DD-r²SCAN run on GaInO4Zn [P2/m, monoclinic], substitutional gold impurity at the gallium site (AuGa), ordered cation arrangement, net magnetization 0 μB (q = 0), 1 μB (q = -1) finished: (0/-) charge transition level above the VBM = 2.94 eV, (0/-) charge transition level below the CBM = 1.14 eV
DD-RSH-CAM run on normal spinel Al2MgO4, interstitial arsenic (As_{i}) (remark: a lower state may be missing; the guest may have taken a host atom's site; the host's gap may be too wide; this method missed its lab check) finished: (-/3-) charge transition level above the VBM = 6.78 eV, (-/3-) charge transition level below the CBM = 2.46 eV
hybrid DFT (HSE06) run on zinc blende AsGa [F-43m, cubic], arsenic monovacancy (VAs), total spin moment of 0 μB in the +3 charge state and 1 μB in the +2 charge state (remark: one charge is never the lowest (negative U)) finished: (3+/2+) charge transition level above the VBM = 0.23 eV, (3+/2+) charge transition level below the CBM = 1.12 eV
G0W0@r²SCAN + r²SCAN relaxation energies run on wurtzite ZnO [P63mc], Au on Zn's site (remark: spin-orbit coupling matters here, and is left out; less sure for a partly filled d or f shell; the host's gap may be too narrow; a doubtful quasiparticle; not converged with the cell's size; not checked against measurements) finished: (+/0) charge transition level above the VBM = 0.76 eV
r²SCAN with HSE06 band edges run on rhombohedral YOF [R-3m], interstitial Ta (remark: a lower state may be missing; spin-orbit coupling matters here, and is left out; less sure for a partly filled d or f shell; an unsure finite-size correction; the host's gap may be too narrow) finished: (5+/3+) charge transition level above the VBM = 2.39 eV, (5+/3+) charge transition level below the CBM = 4.25 eV, (3+/2+) charge transition level above the VBM = 3.55 eV, (3+/2+) charge transition level below the CBM = 3.09 eV
DD-RSH-CAM run on diamond-cubic Ge [Fd-3m], Co on Ge's site (remark: an unsure finite-size correction; spin-orbit coupling matters here, and is left out; may be too deep; less sure for a partly filled d or f shell; a charge may not be stable; a less sure level; this method missed its lab check) finished: (-/2-) charge transition level above the VBM = 0.65 eV, (-/2-) charge transition level below the CBM = 0.07 eV [lab value: Ge (Fd-3m): defect level above the valence band 0.25 eV (for Co, double acceptor, first ionization), defect level below the conduction band 0.3 eV (for Co, double acceptor, doubly charged A2-)]
hybrid DFT (HSE06) run on monoclinic HfO2, substitutional selenium impurity at the oxygen site (SeO), O site with 4 Hf ligands, mean bond length 2.20 Å, net spin moment 0 μB when the charge is +4 and 1 μB when it is +3, metastable geometry at charge +3 (remark: it has rearranged away from the named sites; one charge is never the lowest (negative U)) finished: (4+/3+) charge transition level above the VBM = 2.62 eV, (4+/3+) charge transition level below the CBM = 3.10 eV
rev-vdW-DF2 run on interstitial Ga inside the layer in free-standing monolayer GaS (remark: such values missed their lab check) finished: (2+/+) charge transition level above the VBM = -1.06 eV, (2+/+) charge transition level below the CBM = 3.49 eV, vacuum-referenced (+2/+1) charge transition level = -7.50 eV
hybrid DFT (HSE06) run on single F atom adsorbed on a free-standing β-arsenene monolayer (remark: such values missed their lab check) finished: (0/-) charge transition level above the VBM = 1.35 eV, (0/-) charge transition level below the CBM = 0.92 eV, vacuum-referenced (0/-1) charge transition level = -4.51 eV
hybrid DFT (HSE06) run on In substituting for Te in free-standing monolayer 2H-MoTe2 (remark: such values missed their lab check) finished: (+/0) charge transition level above the VBM = 0.13 eV, (+/0) charge transition level below the CBM = 1.44 eV, vacuum-referenced (+1/0) charge transition level = -5.09 eV, (0/-) charge transition level above the VBM = 1.01 eV, (0/-) charge transition level below the CBM = 0.56 eV, vacuum-referenced (0/-1) charge transition level = -4.21 eV
DD-r²SCAN run on wurtzite GaN [P6_3mc, hexagonal], interstitial rhodium (Rh_{i}), ground-state structure at each charge state q (remark: not checked against measurements) finished: (+/0) charge transition level above the VBM = 2.34 eV, shift per unit pressure of the (+1/0) defect level measured from the valence band edge, E_T − E_V = 21 meV/GPa, linear pressure coefficient of E_CBM − ε(+1/0) = 17 meV/GPa
hybrid DFT (HSE06) run on C on S's site in free-standing monolayer WSSe (Janus 2H) (remark: such values missed their lab check) finished: (-/2-) charge transition level above the VBM = 2.62 eV, (-/2-) charge transition level below the CBM = -0.38 eV, vacuum-referenced (-1/-2) charge transition level = -3.20 eV